r2SCAN+rVV10 predicts that polar orthorhombic (Pca21) Hf0.5Zr0.5O2 with Ga on 6.25% of the cation sites and compensating vacancies on 1.56% of the O sites (clamped to the polar phase's (001) plane at +2% biaxial strain, in its own lowest orientation, one quasi-random Hf15Zr15Ga2O63 cell) (remark: not checked against measurements) has a theoretical band gap (counting any defect levels) of 3.95 eV.

r2SCAN+rVV10 predicts that HfCl4 adsorbed on bare IrO2(110) (coverage 0.83 per nm², intact) (remark: partly dissociated, with a bond stretched by over 18%; the thin slab distorts; at best metastable, as a reacted form is lower in r2SCAN+rVV10) has a deformation energy of the surface of 0.74 eV, a deformation energy of the adsorbate of 4.33 eV, an interaction energy of the deformed adsorbate and surface of -9.59 eV, a nonlocal dispersion term of the adsorption energy of -0.73 eV, a zero-point energy change on adsorption of 0.04 eV and a highest harmonic wavenumber of the adsorbate of 365 cm-1.

r2SCAN+rVV10 gives the reaction GeH3(g) + H* → GeH4(g) (abstraction by a radical) at a surface Si atom on H:Si(001)-2×1 (2.36 nm² cell) (remark: its k-points omit Γ, so the gap may be too wide) a lowest unoccupied level of the slab (after the step, with any gaseous product gone, relative to vacuum) of -3.89 eV.

PBEsol ΔSCF on r2SCAN+rVV10 geometries gives a surface Hf atom (bonded to 6 O, and to F of the adsorbate; 0.8 Å below the adsorbate-free surface's top heavy atom) beside the adsorbed product of the step MoF6 → MoF5* + F* on bare, unpassivated (-111) surface of the monoclinic polymorph of HfO2 (coverage 0.76 per nm²) (remark: its lab check passed, but had no case like this; its calibration, in a metal, may not carry over; the product may have lower forms; less sure for a transition metal in a compound) a core-level Hf 4f7/2 binding energy (from the vacuum level of the adsorbate-free surface, calibrated to one measured line) of 21.39 eV.

HSE06 on r2SCAN+rVV10 geometries gives polar orthorhombic Hf0.5Zr0.5O2 (space group 29) with a cation-site C fraction of 6.25% (stress-free, one quasi-random Hf15Zr15C2O64 cell) (remark: not checked against measurements) a theoretical band gap (counting any defect levels) of 5.35 eV.

HSE06+rVV10 on r2SCAN+rVV10 geometries predicts that one Ir atom on free-standing pristine monolayer 1H-WSe2, at 2% biaxial tension (remark: not checked against measurements; may not be converged; a trap on the path costs more to leave) has a barrier to pass through the sheet from where it lands of 0.42 eV.

r2SCAN with half a core hole gives an O atom (neighbours In at 2.11 Å (which has 6 O), In at 2.12 Å (6 O), In at 2.21 Å (6 O)) in amorphous mixed oxide of indium, gallium and zinc in the atomic proportions 5:1:3 (defect-free, quenched sample 1, 1 eV broadening, energy scale calibrated to ZnO's measured peak) (remark: not checked against measurements; a learned potential made the glass) a peak cross-section of the O K-edge absorption (1st of 4 peaks) of 1.01 Mb, a peak cross-section of the O K-edge absorption (2nd of 4 peaks) of 0.91 Mb, a peak cross-section of the O K-edge absorption (3rd of 4 peaks) of 0.49 Mb and a peak cross-section of the O K-edge absorption (4th of 4 peaks) of 0.51 Mb.

PBEsol predicts that the band of the Si-O stretch of OH bonded to Hf and Si (mixed with the motion of the slab's own bonds; one mode per cell) at the reacting site after the step O-H* + Hf(OMe)4 → O-Hf(OMe)3* + MeOH on α-cristobalite SiO2(101) with 4.9 single silanols per nm² (1.6 nm² cell) (remark: such values missed their lab check in r2SCAN+rVV10; the product may have lower forms) has a harmonic wavenumber of 837 cm-1.

PBEsol gives wurtzite-structure Al0.67Sc0.33N with 8.33% of its cation sites occupied by Ga ((0001) film at +3% biaxial strain, one quasi-random Al28Sc16Ga4N48 cell) (remark: not checked against measurements) a longitudinal sound speed along c at open circuit of 7.80 km/s.

r2SCAN+rVV10//rev-vdW-DF2 gives CHNH2_ads → CNH2_ads + H_ads on aluminum-terminated theta-phase CuAl2(001) (remark: not checked against measurements) a reaction energy (each species adsorbed separately) of 1.51 eV.

PBEsol (partly with r2SCAN force constants) + T-matrix and Boltzmann transport predicts that a Co substitutional on In (Co(In)) in rhombohedral GaInZnO4 [R3m] (ordered model, neutral, 1e20 defects/cm³) (remark: the same calculation in r2SCAN missed its lab check; the real, disordered material conducts heat much less well) has a mean phonon-defect scattering rate (0.5 THz) of 0.0097 ns⁻¹, a mean phonon-defect scattering rate (1 THz) of 0.16 ns⁻¹, a mean phonon-defect scattering rate (1.5 THz) of 0.87 ns⁻¹, a mean phonon-defect scattering rate (2 THz) of 2.4 ns⁻¹, a mean phonon-defect scattering rate (3 THz) of 19 ns⁻¹ and a mean phonon-defect scattering rate (4 THz) of 44 ns⁻¹.

RPBE//rev-vdW-DF2 predicts that Hf(NH)Cl4(a) → HfCl4(a) + NH(a), HfN(100), Hf/N termination (remark: the program warned about an electronic state; the barrier may be too low, as DFT didn't follow the whole path) has an activation barrier from the adsorbed reactant of 2.10 eV.

r2SCAN+rVV10//rev-vdW-DF2 gives the H-transfer step from adsorbed CF3CHO to the Ru(0001) surface, CF3CHO* → CF3CO* + H* (remark: not checked against measurements) a reaction energy (each species adsorbed separately) of -0.34 eV.

one-shot HSE06 on r2SCAN+rVV10 orbitals and geometries gives a freestanding anatase-phase (I41/amd) TiO2 nanosheet with (101) faces and 4 cation layers (2×1 cell, with 4 H2O taken up on each face per 39 Å² cell) (remark: not checked against measurements; some molecules are loosely bound and turn easily; sensitive to the arrangement of H) a change in ionisation energy from the bare film (from the bulk band edge, mean of both faces) of -0.13 eV.

scalar-relativistic r2SCAN gives an isolated pair of neutral V and Ga atoms (lowest electronic state found, relative to the separate atoms) (remark: not checked against measurements; r2SCAN's free V atom has a configuration that isn't the lowest in CCSD(T)) an interaction energy (0.9 Å apart) of 148.4 eV, an interaction energy (1 Å apart) of 94.47 eV, an interaction energy (1.1 Å apart) of 59.90 eV, an interaction energy (1.2 Å apart) of 38.35 eV, an interaction energy (1.3 Å apart) of 24.91 eV and an interaction energy (1.4 Å apart) of 16.20 eV.

r2SCAN+rVV10 predicts that an unsupported 5-cation-layer ZrO2 (111) slab cleaved from the monoclinic P21/c phase (with 1 × (3 O replaced by 2 N) on each face per 49 Å² cell) (remark: not checked against measurements) has a mean bond length of N bound to 4 cations (inside the film) of 2.14 Å and a mean Bader charge of N bound to 4 cations (inside the film) of -1.68 e.

PBEsol on r2SCAN geometries gives interstitial H at the coherent twin boundary on (111) in CdTe [F-43m] (a rotation twin, charge +1) (remark: not checked against measurements) a segregation energy (on the lowest site in the fault, negative if bound, from the side of the polar fault on which the guest's energy is lower) of -0.011 eV and a segregation energy (on the lowest site near the fault, negative if bound, from the side of the polar fault on which the guest's energy is lower) of -0.014 eV.

rev-vdW-DF2 gives the SiH3F* → SiH3* + F* step on the Si-terminated RhSi(011) slab (MnP prototype, axes b < a < c) (remark: not checked against measurements) a reaction energy (each species adsorbed separately) of -0.96 eV.

optB88-vdW//r2SCAN+rVV10 gives the reaction [C5HF6O2]* + Ru(tmm)(CO)3 → [C5HF6O2]Ru(tmm)(CO)2* + CO (Ru(tmm)(CO)3 = tricarbonyl(trimethylenemethane)ruthenium) at a full inhibitor layer of hexafluoroacetylacetone (enol) (bound by Hhfac → C5HO2F6* + ½ H2; 2.7 per nm²) on bare (111) face of copper (1.48 nm² cell) (remark: not checked against measurements; the separated products may be too high) a reaction energy (from the separated reactants to the separated products) of 1.54 eV.

r2SCAN+rVV10 predicts that one sodium atom on an unsupported, defect-free monolayer of 1H-MoSe2 (where it lands) (remark: this method missed its lab check) has a distance from the sheet's mid-plane of 3.74 Å.

CCSD(T)//ωB97X-D3(BJ) predicts that the gas-phase dissociative ionization e⁻ + SiF3(OEt) → SiF3⁺ + OEt + 2 e⁻ (remark: not checked against measurements; a structure keeps a stray imaginary mode) has a thermochemical threshold energy at 0 K of 14.57 eV.

ωB97X-D3(BJ) predicts that gaseous HfF2(OH)2⁻ (doublet, anion of: difluorodihydroxohafnium) (remark: the ion is at best metastable) has a shortest Hf-F distance (center to ligand) of 1.978 Å, a longest Hf-F distance (center to ligand) of 2.013 Å, a Hf-O distance (center to ligand) of 2.019 Å, a F-Hf-F angle of 173 degrees, a smallest F-Hf-O angle of 89 degrees and a largest F-Hf-O angle of 94 degrees.

r2SCAN ΔSCF on r2SCAN+rVV10 geometries gives a C atom (bonded to 3 H and N; one of 6 alike) of intact adsorbed ZrCp(NMe2)3 on CoSi2(111) (bare, Si-Co-Si termination) (coverage 0.91 per nm²) (remark: its lab check passed, but had no case like this) a core-level C 1s binding energy (from the Fermi level, calibrated to one measured line) of 285.38 eV.

scalar-relativistic r2SCAN predicts that an isolated neutral Tc–Ba atom pair (lowest electronic state found, relative to the separate atoms) (remark: not checked against measurements) has an interaction energy (0.35 Å apart) of 8926.2 eV, an interaction energy (0.4 Å apart) of 6159.6 eV, an interaction energy (0.45 Å apart) of 4443.2 eV, an interaction energy (0.5 Å apart) of 3293.1 eV, an interaction energy (0.6 Å apart) of 1870.0 eV and an interaction energy (0.7 Å apart) of 1080.7 eV.

PBEsol predicts that perovskite (SrTiO3)_4 containing 1 substitutional Zr at Ti positions ((111) film at 0% biaxial strain, space group P1, pseudocubic axes a ≤ b ≤ c) (remark: not checked against measurements; for one orientation of the dopants) has a lattice constant a of 3.936 Å, a lattice constant b of 3.936 Å, a lattice constant c of 3.972 Å, a volume per formula unit of 61.55 Å³, a mean bond angle at the anions that join octahedra of 165.5 degrees and a largest deviation of a cell angle from 90° of 0.3 degrees.

rev-vdW-DF2 gives a 2-atom Mo cluster on Si0.5Ge0.5(100)-(2×1), with one H on each dimer atom (lowest form found, including any reaction with the surface) (remark: the same calculation in r2SCAN+rVV10 missed its lab check; it reacts with the surface, and a lower structure may well be missing) an energy per atom relative to the bulk metal of 2.33 eV and a binding energy per atom against free atoms (positive if bound) of 4.43 eV.

harmonic transition-state theory on rev-vdW-DF2 gives surface decomposition of NH3* to NH2* + H* on the Si termination of TaSi2(10-12) (remark: this method missed its lab check on barriers) a log10 of the forward rate constant in s⁻¹ (200 °C) of 3.8, a log10 of the forward rate constant in s⁻¹ (300 °C) of 5.4, a log10 of the forward rate constant in s⁻¹ (400 °C) of 6.5, a log10 of the backward rate constant in s⁻¹ (300 °C, per site at unit coverages) of -1.3 and a log10 of the reaction probability per collision from the gas (300 °C) of -3.7.

r2SCAN + transition-state theory with r2SCAN vibrations predicts that HfAl [Cmcm] (0.2 at.% excess Hf) (remark: this method missed its lab check on diffusion in compounds; a lower path may exist) has a Arrhenius activation energy at 300 °C of the net-transport (not tracer) diffusivity of Al (along a) of 2.79 eV, a log10 of the net-transport (not tracer) diffusivity of Al in cm²/s at 100 °C (along a) of -41.7, a log10 of the net-transport (not tracer) diffusivity of Al in cm²/s at 300 °C (along a) of -28.6, a log10 of the net-transport (not tracer) diffusivity of Al in cm²/s at 400 °C (along a) of -24.9, a prefactor of the net-transport (not tracer) diffusivity of Al (along a) of 0.0001 cm²/s and an activation volume of the net-transport (not tracer) diffusivity of Al (along a) of 0.63 atomic volumes.

PBE0-D3(BJ)//ωB97X-D3(BJ) predicts that the formation of the WF(NH2)⁺/F⁻ ion pair in electron collisions with free WF2(NH2) molecules (remark: not checked against measurements; a ground state's spin is unsure) has a thermochemical threshold energy at 0 K of 9.78 eV.

r2SCAN-D4//ωB97X-D3(BJ) gives the gas-phase electron-impact dissociative ionization Sb(OH) + e⁻ → Sb⁺ + OH + 2e⁻ (remark: not checked against measurements; an atom's spin-orbit lowering may be too small) a thermochemical threshold energy at 0 K of 11.91 eV.

RPBE//rev-vdW-DF2 predicts that Ti(cyclo[CCHCHCHCH])Cl3 adsorbed on Si/Ti-terminated Ti5Si3(0001) (remark: the same calculation in rev-vdW-DF2 missed its lab check; a bond is so stretched that an adsorbate may be little more than its pieces; its magnetic state may differ from rev-vdW-DF2's; the program warned about an electronic state) has a formation energy (against Ti(s), CH4(g), HCl(g) and H2(g)) of 0.90 eV.

detailed balance with unit sticking on r2SCAN+rVV10//rev-vdW-DF2 predicts that Cl* on Ir(111) (remark: the same calculation in rev-vdW-DF2 missed its lab check on binding energies) has a log10 of the desorption rate constant in s⁻¹ (200 °C) of -21.4, a log10 of the desorption rate constant in s⁻¹ (300 °C) of -15.1 and a log10 of the desorption rate constant in s⁻¹ (400 °C) of -10.8.